{"formula": "O at the Σ13 (510)[001] symmetric tilt grain boundary in bcc Mo", "case": "one solute atom per 0.76 nm²", "xc": "r²SCAN", "remark": "not checked against measurements", "interstitial-solute surface segregation energy, bulk Mo reference, as-cleaved solute position (negative for favorable segregation) [eV]": -3.72}